Relaxed structures from a DFT study of the reaction CoCp(CO)2 → Co(C5H5)(CO)* + CO (neutral ligand's displacement) on β-Si3N4(0001) with 6.0 NH2 and 6.0 NH per nm²

They can include metastable forms and reference structures, such as a clean host or a free molecule. Learned potentials proposed many of the starting structures, and made any amorphous part.

A slab (C6CoH50N69OSi45), relaxed in r2SCAN+rVV10 with the first 60 atoms held:
172
Lattice="13.1581 0 0 -6.5791 11.3953 0 0 0 27.5" pbc="T T F"
H 10.907 0.976 6
H 6.859 1.361 6
H 1.971 1.461 6
H 4.328 4.775 6
H 0.28 5.159 6
H 8.55 5.26 6
H -2.251 8.573 6
H 6.859 8.958 6
H 1.971 9.058 6
H 4.546 1.866 6.36
H -0.657 2.727 6.36
H 9.269 3.005 6.359
H -2.033 5.664 6.36
H 5.922 6.525 6.36
H 2.689 6.803 6.359
H 4.546 9.463 6.36
H -0.657 10.323 6.36
H -3.89 10.602 6.359
N 8.772 0 7.197
Si 10.487 0.212 7.197
Si 7.731 1.379 7.197
Si 1.52 2.207 7.197
N -0.203 2.392 7.197
N 4.609 2.426 7.197
N 8.752 2.779 7.197
N 2.193 3.798 7.197
Si 3.908 4.011 7.197
Si 1.152 5.177 7.197
Si 8.099 6.006 7.197
N -1.97 6.225 7.197
N 6.376 6.191 7.197
N 2.173 6.577 7.197
N -4.386 7.597 7.197
Si -2.672 7.809 7.197
Si 7.731 8.975 7.197
Si 1.52 9.804 7.197
N -0.203 9.989 7.197
N 4.609 10.023 7.197
N -4.406 10.375 7.197
N 4.386 0 8.649
N 10.985 1.02 8.649
N 1.97 1.372 8.649
N 6.783 1.406 8.649
Si 5.059 1.591 8.649
Si -1.152 2.42 8.649
Si 9.251 3.586 8.649
N -2.193 3.799 8.649
N 4.406 4.818 8.649
N 0.203 5.205 8.649
N 8.549 5.171 8.649
Si -1.52 5.389 8.649
Si 5.427 6.218 8.649
Si 2.672 7.384 8.649
N 4.386 7.597 8.649
N -2.173 8.617 8.649
N 1.97 8.969 8.649
N 6.782 9.003 8.649
Si 5.059 9.188 8.649
Si -1.152 10.017 8.649
Si -3.908 11.183 8.649
N 8.77 0 10.12
Si 10.489 0.205 10.1
Si 7.738 1.391 10.102
Si 1.506 2.207 10.103
N -0.219 2.391 10.095
N 4.617 2.41 10.097
N 8.76 2.793 10.093
N 2.193 3.797 10.129
Si 3.913 3.996 10.101
Si 1.158 5.186 10.101
Si 8.087 6.007 10.101
N -1.961 6.211 10.094
N 6.361 6.191 10.094
N 2.18 6.59 10.092
N -4.383 7.597 10.127
Si -2.662 7.797 10.103
Si 7.741 8.985 10.1
Si 1.505 9.807 10.097
N -0.22 9.984 10.1
N 4.614 10.011 10.1
N -4.398 10.389 10.096
N 10.975 1.014 11.55
Si 2.669 7.398 11.549
N 1.955 1.376 11.557
N 6.798 1.419 11.554
Si 5.081 1.586 11.56
Si -1.165 2.408 11.556
Si 9.246 3.602 11.555
N -2.193 3.799 11.648
N 4.407 4.8 11.554
N 0.215 5.217 11.555
N 8.53 5.174 11.553
Si -1.505 5.385 11.556
Si 5.415 6.202 11.553
N -2.169 8.595 11.561
N 1.959 8.976 11.552
N 6.798 9.001 11.555
Si 5.08 9.182 11.553
Si -1.161 9.998 11.568
Si -3.908 11.2 11.557
N 4.388 7.595 11.653
N -2.187 11.392 11.657
N -0.159 2.41 12.939
N 4.575 2.457 12.941
N 8.743 2.738 12.937
N -2.015 6.25 12.938
N 6.42 6.207 12.937
N 2.185 6.511 12.929
N 4.587 10.072 12.928
N -4.409 10.325 12.937
Si 10.481 0.241 13.023
Si 7.721 1.373 13.026
Si 1.538 2.204 13.025
Si 3.897 4.021 13.017
Si 1.141 5.155 13.018
Si 8.116 5.996 13.021
Si -2.685 7.819 13.027
Si 7.736 8.955 13.01
Si 1.539 9.837 12.997
N -0.156 9.998 12.962
N 8.779 0.009 13.141
N 2.192 3.796 13.181
N 8.765 7.585 13.173
H 4.181 1.824 13.636
H 9.485 2.711 13.635
H -0.504 3.074 13.631
H -2.412 5.615 13.628
H 2.951 6.426 13.597
H 6.039 6.825 13.648
H -3.646 10.265 13.614
H -0.492 10.689 13.636
H 4.78 9.57 13.784
H 2.971 8.635 14.338
N 10.891 1.115 14.444
N 6.76 1.269 14.435
N 2.11 1.384 14.429
N 4.33 4.932 14.43
N 0.15 5.106 14.431
N 8.669 5.177 14.434
H 1.503 8.008 14.389
N -2.283 8.727 14.422
N 1.995 8.901 14.442
N 6.754 8.955 14.455
H 1.846 0.423 14.579
H 11.853 1.345 14.64
H 8.353 4.235 14.606
H 5.319 5.061 14.594
H -0.512 5.857 14.567
H -1.335 9.001 14.614
H 6.083 1.973 14.674
H 6.478 9.877 14.769
H 7.173 0.815 15.239
H 7.206 8.483 15.228
H 10.375 0.834 15.268
H 2.098 1.917 15.286
H 3.873 4.602 15.27
H 0.652 4.909 15.286
H 8.695 5.727 15.28
H -2.781 8.522 15.276
H 4.698 10.197 16.026
Co 1.902 9.539 16.32
H 4.03 7.612 16.398
C 0.28 10.009 16.395
O -0.828 10.332 16.569
C 3.955 9.834 16.719
C 3.608 8.452 16.934
C 3.158 10.625 17.567
H 9.769 0.303 17.674
C 2.614 8.384 17.927
H 2.157 7.491 18.323
C 2.294 9.732 18.29
H 1.553 10.03 19.016

A slab (C6CoH50N69OSi45), relaxed in r2SCAN+rVV10 with the first 60 atoms held:
172
Lattice="13.1581 0 0 -6.5791 11.3953 0 0 0 27.5" pbc="T T F"
H 10.907 0.976 6
H 6.859 1.361 6
H 1.971 1.461 6
H 4.328 4.775 6
H 0.28 5.159 6
H 8.55 5.26 6
H -2.251 8.573 6
H 6.859 8.958 6
H 1.971 9.058 6
H 4.546 1.866 6.36
H -0.657 2.727 6.36
H 9.269 3.005 6.359
H -2.033 5.664 6.36
H 5.922 6.525 6.36
H 2.689 6.803 6.359
H 4.546 9.463 6.36
H -0.657 10.323 6.36
H -3.89 10.602 6.359
N 8.772 0 7.197
Si 10.487 0.212 7.197
Si 7.731 1.379 7.197
Si 1.52 2.207 7.197
N -0.203 2.392 7.197
N 4.609 2.426 7.197
N 8.752 2.779 7.197
N 2.193 3.798 7.197
Si 3.908 4.011 7.197
Si 1.152 5.177 7.197
Si 8.099 6.006 7.197
N -1.97 6.225 7.197
N 6.376 6.191 7.197
N 2.173 6.577 7.197
N -4.386 7.597 7.197
Si -2.672 7.809 7.197
Si 7.731 8.975 7.197
Si 1.52 9.804 7.197
N -0.203 9.989 7.197
N 4.609 10.023 7.197
N -4.406 10.375 7.197
N 4.386 0 8.649
N 10.985 1.02 8.649
N 1.97 1.372 8.649
N 6.783 1.406 8.649
Si 5.059 1.591 8.649
Si -1.152 2.42 8.649
Si 9.251 3.586 8.649
N -2.193 3.799 8.649
N 4.406 4.818 8.649
N 0.203 5.205 8.649
N 8.549 5.171 8.649
Si -1.52 5.389 8.649
Si 5.427 6.218 8.649
Si 2.672 7.384 8.649
N 4.386 7.597 8.649
N -2.173 8.617 8.649
N 1.97 8.969 8.649
N 6.782 9.003 8.649
Si 5.059 9.188 8.649
Si -1.152 10.017 8.649
Si -3.908 11.183 8.649
N 8.771 0 10.127
Si 10.49 0.206 10.102
Si 7.738 1.392 10.104
Si 1.505 2.207 10.101
N -0.22 2.392 10.095
N 4.619 2.41 10.097
N 8.759 2.794 10.094
N 2.192 3.798 10.129
Si 3.914 3.995 10.1
Si 1.158 5.188 10.102
Si 8.087 6.006 10.101
N -1.961 6.213 10.095
N 6.362 6.189 10.093
N 2.179 6.591 10.093
N -4.386 7.597 10.126
Si -2.666 7.797 10.101
Si 7.739 8.985 10.101
Si 1.509 9.806 10.1
N -0.217 9.985 10.098
N 4.612 10.01 10.099
N -4.399 10.389 10.095
N 10.974 1.015 11.553
N 1.956 1.376 11.554
N 6.801 1.415 11.56
Si 5.083 1.584 11.56
Si -1.167 2.413 11.556
Si 9.245 3.603 11.557
N 4.411 4.798 11.553
N 0.215 5.222 11.555
N 8.531 5.178 11.555
Si -1.505 5.392 11.56
Si 5.418 6.2 11.551
Si 2.671 7.398 11.55
N 4.389 7.59 11.645
N -2.177 8.603 11.553
N 1.963 8.977 11.558
N 6.796 9.002 11.557
Si 5.076 9.179 11.55
Si -1.162 9.999 11.557
Si -3.909 11.199 11.555
N -2.194 3.805 11.652
N -2.188 11.391 11.656
N -0.153 2.426 12.932
N 4.562 2.449 12.939
N 8.739 2.734 12.934
N 6.422 6.208 12.935
N -2.01 6.266 12.941
N 2.188 6.513 12.937
N -0.15 9.987 12.943
N 4.576 10.062 12.924
N -4.413 10.329 12.938
Si 10.487 0.238 13.029
Si 7.721 1.368 13.04
Si 1.54 2.21 13.015
Si 3.9 4.02 13.015
Si 1.139 5.155 13.02
Si 8.118 6 13.025
Si -2.685 7.833 13.023
Si 7.732 8.959 13.013
Si 1.542 9.83 13.012
N 8.783 0.005 13.179
N 2.196 3.799 13.173
N 8.765 7.592 13.176
H 4.118 1.82 13.609
H -0.485 3.113 13.61
H -2.39 5.632 13.642
H 2.97 6.408 13.587
H -3.649 10.262 13.614
H 9.461 2.742 13.651
H 6.028 6.805 13.655
H -0.545 10.571 13.673
H 4.833 9.579 13.775
H 1.701 7.924 14.254
N 10.972 1.102 14.427
N 2.111 1.387 14.423
N 4.333 4.929 14.423
N 0.147 5.08 14.425
N 8.665 5.18 14.436
N -2.288 8.771 14.416
N 6.802 1.37 14.479
H 11.934 1.385 14.523
H 2.987 8.838 14.527
N 1.972 8.888 14.46
N 6.75 8.969 14.461
H 1.839 0.425 14.557
H 5.978 1.941 14.57
H 8.328 4.249 14.632
H 5.319 5.054 14.606
H -0.499 5.835 14.601
H -1.31 8.928 14.62
H 6.495 9.892 14.793
H 6.845 0.6 15.129
H 7.189 8.469 15.223
H 10.529 0.898 15.307
H 2.05 1.916 15.281
H 3.85 4.633 15.261
H 0.647 4.859 15.276
H 8.747 5.734 15.275
H -2.737 8.434 15.257
H 8.71 0.675 16.066
Co 1.383 9.285 16.324
C 0.168 8.114 16.426
H 4.089 10.212 16.359
O -0.638 7.291 16.615
C 2.121 11.228 16.739
C 3.16 10.246 16.913
C 1.063 10.886 17.601
H 6.714 0.028 17.725
C 2.77 9.328 17.907
H 3.347 8.497 18.279
C 1.444 9.689 18.3
H 0.839 9.17 19.028

A slab (C6CoH50N69OSi45), relaxed in r2SCAN+rVV10 with the first 60 atoms held:
172
Lattice="13.1581 0 0 -6.5791 11.3953 0 0 0 27.5" pbc="T T F"
H 10.907 0.976 6
H 6.859 1.361 6
H 1.971 1.461 6
H 4.328 4.775 6
H 0.28 5.159 6
H 8.55 5.26 6
H -2.251 8.573 6
H 6.859 8.958 6
H 1.971 9.058 6
H 4.546 1.866 6.36
H -0.657 2.727 6.36
H 9.268 3.005 6.359
H -2.033 5.664 6.36
H 5.922 6.525 6.36
H 2.69 6.803 6.359
H 4.546 9.463 6.36
H -0.657 10.323 6.36
H -3.89 10.602 6.359
N 8.772 0 7.197
Si 10.487 0.212 7.197
Si 7.731 1.378 7.197
Si 1.52 2.207 7.197
N -0.203 2.392 7.197
N 4.609 2.426 7.197
N 8.752 2.779 7.197
N 2.193 3.798 7.197
Si 3.908 4.011 7.197
Si 1.152 5.177 7.197
Si 8.099 6.006 7.197
N -1.97 6.225 7.197
N 6.376 6.19 7.197
N 2.173 6.577 7.197
N -4.386 7.597 7.197
Si -2.672 7.809 7.197
Si 7.731 8.975 7.197
Si 1.52 9.804 7.197
N -0.203 9.989 7.197
N 4.609 10.023 7.197
N -4.406 10.375 7.197
N 4.386 0 8.649
N 10.985 1.02 8.649
N 1.97 1.372 8.649
N 6.782 1.406 8.649
Si 5.059 1.591 8.649
Si -1.152 2.42 8.649
Si 9.251 3.586 8.649
N -2.193 3.798 8.649
N 4.406 4.818 8.649
N 0.203 5.205 8.649
N 8.549 5.171 8.649
Si -1.52 5.39 8.649
Si 5.427 6.218 8.649
Si 2.672 7.384 8.649
N 4.386 7.597 8.649
N -2.173 8.617 8.649
N 1.97 8.969 8.649
N 6.782 9.003 8.649
Si 5.059 9.188 8.649
Si -1.152 10.017 8.649
Si -3.908 11.183 8.649
N 8.77 0 10.12
Si 10.488 0.205 10.101
Si 7.738 1.391 10.102
Si 1.506 2.206 10.103
N -0.219 2.391 10.095
N 4.617 2.41 10.097
N 8.759 2.793 10.093
N 2.193 3.797 10.129
Si 3.913 3.995 10.101
Si 1.158 5.186 10.101
Si 8.087 6.007 10.101
N -1.961 6.212 10.095
N 6.361 6.191 10.095
N 2.18 6.59 10.092
N -4.383 7.597 10.127
Si -2.663 7.798 10.104
Si 7.741 8.985 10.101
Si 1.505 9.807 10.097
N -0.22 9.984 10.101
N 4.613 10.011 10.1
N -4.398 10.389 10.096
N 10.974 1.015 11.55
Si 2.669 7.397 11.549
N 1.955 1.376 11.557
N 6.798 1.419 11.554
Si 5.081 1.586 11.561
Si -1.165 2.408 11.556
Si 9.246 3.602 11.555
N -2.193 3.8 11.648
N 4.407 4.8 11.554
N 0.215 5.217 11.555
N 8.53 5.175 11.554
Si -1.505 5.385 11.556
Si 5.415 6.202 11.553
N -2.169 8.596 11.562
N 1.959 8.976 11.552
N 6.798 9.001 11.556
Si 5.079 9.183 11.554
Si -1.161 9.998 11.569
Si -3.908 11.2 11.557
N 4.388 7.595 11.654
N -2.187 11.392 11.658
N -0.159 2.409 12.939
N 4.575 2.457 12.941
N 8.743 2.738 12.937
N 6.42 6.207 12.938
N -2.014 6.25 12.939
N 2.183 6.51 12.929
N 4.587 10.073 12.929
N -4.409 10.325 12.938
Si 10.481 0.242 13.023
Si 7.721 1.374 13.025
Si 1.537 2.203 13.024
Si 3.896 4.02 13.017
Si 1.14 5.154 13.018
Si 8.116 5.996 13.022
Si -2.684 7.819 13.028
Si 7.736 8.955 13.011
Si 1.539 9.838 12.997
N -0.155 9.998 12.963
N 8.779 0.009 13.142
N 2.192 3.795 13.18
N 8.766 7.586 13.174
H 4.18 1.825 13.636
H 9.484 2.711 13.635
H -0.505 3.074 13.63
H -2.411 5.615 13.629
H 2.949 6.424 13.598
H 6.039 6.824 13.649
H -3.646 10.265 13.615
H -0.492 10.688 13.637
H 4.779 9.572 13.786
H 2.975 8.631 14.328
N 10.892 1.118 14.443
N 6.758 1.271 14.434
N 2.108 1.384 14.429
N 4.33 4.932 14.43
N 0.148 5.1 14.429
N 8.669 5.178 14.434
H 1.506 8.008 14.388
N -2.282 8.727 14.424
N 2 8.899 14.439
N 6.753 8.952 14.456
H 1.849 0.421 14.577
H 11.853 1.349 14.638
H 8.353 4.235 14.607
H 5.319 5.062 14.593
H -0.512 5.851 14.571
H -1.332 8.999 14.615
H 6.081 1.977 14.67
H 6.474 9.872 14.772
H 7.171 0.821 15.24
H 7.207 8.48 15.228
H 10.376 0.839 15.267
H 2.095 1.915 15.287
H 3.873 4.602 15.27
H 0.646 4.89 15.283
H 8.695 5.728 15.28
H -2.778 8.519 15.278
H 4.712 10.247 16.056
H 4.082 7.639 16.334
Co 1.922 9.527 16.321
C 0.305 10.015 16.402
O -0.8 10.349 16.576
C 3.971 9.847 16.73
C 3.647 8.453 16.9
C 3.153 10.59 17.602
H 9.736 0.265 17.738
C 2.655 8.329 17.891
H 2.22 7.413 18.258
C 2.309 9.657 18.298
H 1.562 9.917 19.032

A slab (C6CoH50N69OSi45), relaxed in r2SCAN+rVV10 with the first 60 atoms held:
172
Lattice="13.1581 0 0 -6.5791 11.3953 0 0 0 27.5" pbc="T T F"
H 10.907 0.976 6
H 6.859 1.361 6
H 1.971 1.461 6
H 4.328 4.775 6
H 0.28 5.159 6
H 8.55 5.26 6
H -2.251 8.573 6
H 6.859 8.958 6
H 1.971 9.058 6
H 4.546 1.866 6.36
H -0.657 2.727 6.36
H 9.269 3.005 6.359
H -2.033 5.664 6.36
H 5.922 6.525 6.36
H 2.689 6.803 6.359
H 4.546 9.463 6.36
H -0.657 10.323 6.36
H -3.89 10.602 6.359
N 8.772 0 7.197
Si 10.487 0.212 7.197
Si 7.731 1.379 7.197
Si 1.52 2.207 7.197
N -0.203 2.392 7.197
N 4.609 2.426 7.197
N 8.752 2.779 7.197
N 2.193 3.798 7.197
Si 3.908 4.011 7.197
Si 1.152 5.177 7.197
Si 8.099 6.006 7.197
N -1.97 6.225 7.197
N 6.376 6.191 7.197
N 2.173 6.577 7.197
N -4.386 7.597 7.197
Si -2.672 7.809 7.197
Si 7.731 8.975 7.197
Si 1.52 9.804 7.197
N -0.203 9.989 7.197
N 4.609 10.023 7.197
N -4.406 10.375 7.197
N 4.386 0 8.649
N 10.985 1.02 8.649
N 1.97 1.372 8.649
N 6.783 1.406 8.649
Si 5.059 1.591 8.649
Si -1.152 2.42 8.649
Si 9.251 3.586 8.649
N -2.193 3.799 8.649
N 4.406 4.818 8.649
N 0.203 5.205 8.649
N 8.549 5.171 8.649
Si -1.52 5.389 8.649
Si 5.427 6.218 8.649
Si 2.672 7.384 8.649
N 4.386 7.597 8.649
N -2.173 8.617 8.649
N 1.97 8.969 8.649
N 6.782 9.003 8.649
Si 5.059 9.188 8.649
Si -1.152 10.017 8.649
Si -3.908 11.183 8.649
Si 10.489 0.205 10.102
Si 7.739 1.391 10.102
Si 1.506 2.208 10.101
N -0.219 2.392 10.093
N 4.617 2.411 10.094
N 8.76 2.793 10.094
N 2.192 3.8 10.13
Si 3.913 3.996 10.1
Si 1.157 5.189 10.101
Si 8.087 6.006 10.102
N -1.962 6.213 10.095
N 6.362 6.191 10.094
N 2.179 6.592 10.095
N -4.384 7.596 10.129
Si -2.663 7.798 10.103
Si 7.74 8.984 10.101
Si 1.507 9.805 10.101
N -0.218 9.983 10.099
N 4.612 10.01 10.099
N -4.398 10.387 10.094
N 2.191 11.394 10.125
N 10.973 1.014 11.549
N 1.961 1.376 11.55
N 6.799 1.418 11.554
Si 5.081 1.584 11.555
Si -1.165 2.407 11.554
Si 9.246 3.6 11.558
N 4.409 4.801 11.552
N 0.213 5.224 11.554
N 8.529 5.175 11.556
Si -1.507 5.389 11.559
Si 5.416 6.203 11.552
Si 2.667 7.398 11.556
N -2.168 8.599 11.559
N 1.957 8.976 11.562
N 6.796 9.001 11.556
Si 5.076 9.181 11.552
Si -1.157 10.001 11.566
Si -3.906 11.199 11.553
N -2.192 3.802 11.651
N 4.386 7.593 11.651
N -2.187 11.391 11.652
N -0.148 2.413 12.925
N 4.565 2.452 12.931
N 8.749 2.732 12.941
N 6.418 6.211 12.938
N -2.023 6.255 12.945
N 2.182 6.509 12.943
N 4.582 10.071 12.924
N -4.412 10.33 12.935
Si 10.487 0.244 13.031
Si 7.717 1.372 13.029
Si 1.544 2.203 13.015
Si 3.902 4.018 13.013
Si 1.141 5.142 13.014
Si 8.114 6.001 13.021
Si -2.688 7.832 13.024
Si 7.73 8.963 13.014
Si 1.538 9.838 13.014
N -0.154 10.002 12.959
N 8.781 0.012 13.172
N 2.2 3.794 13.174
N 8.763 7.592 13.178
H 4.166 1.82 13.624
H 9.501 2.692 13.628
H -0.486 3.085 13.614
H -2.475 5.62 13.604
H 2.967 6.4 13.589
H 6.038 6.836 13.644
H -3.655 10.276 13.618
H -0.489 10.68 13.646
H 4.794 9.576 13.779
H 1.703 7.936 14.264
N 10.951 1.112 14.426
N 6.701 1.293 14.408
N 2.109 1.384 14.426
N 4.334 4.925 14.426
N 0.122 5.042 14.397
N 8.678 5.18 14.429
N -2.288 8.758 14.422
H -0.615 5.724 14.485
H 3.002 8.849 14.514
N 1.988 8.901 14.457
N 6.751 8.955 14.459
H 1.82 0.429 14.573
H 11.913 1.37 14.566
H 6.042 2.041 14.557
H 8.383 4.229 14.59
H 5.32 5.079 14.583
H -1.327 9.005 14.609
H 6.437 9.859 14.789
H 7.197 8.471 15.227
H 7.145 1.001 15.267
H 10.438 0.965 15.283
H 2.061 1.922 15.279
H 3.888 4.588 15.269
H 0.572 4.856 15.281
H 8.688 5.719 15.282
H -2.761 8.472 15.268
H -0.499 7.281 15.787
Co 1.438 9.312 16.322
C 2.012 10.887 16.45
H 1.957 6.506 16.596
C 0.072 7.735 16.58
O 8.95 0.587 16.664
C 1.381 7.318 17.017
C -0.324 8.851 17.342
H -1.258 9.387 17.269
C 1.798 8.181 18.044
C 0.764 9.163 18.22
H 2.732 8.141 18.581
H 0.79 9.98 18.925
